| compound | symmetry | system | method | remark | result |
|---|---|---|---|---|---|
| tantalum diboride | P6/mmm | Liᵢ diffusion | DFT (r2SCAN) | - | net Bader charge of the Li atom in the transition state 0.74 e; m_Li at the TS 0 μ_B; relaxation volume at the saddle point 11.6 Å³; shortest Li–B separation in the transition-state geometry 1.74 Å; shortest Li–Ta separation in the transition-state geometry 2.09 Å |
| excess Li atom in non-crystalline TiSi₂O₆ | - | defect charge +1, ensemble average over cells | DFT (r2SCAN) | a learned potential made the glass | Bader charge of Li at the transition state of migration 0.92 e; total magnetic moment at the transition state of migration 0.0 μ_B; dNN(Li) at the migration transition state 1.94 Å; network deformation energy of the glass in the activated state of the diffusion hop 0.67 eV |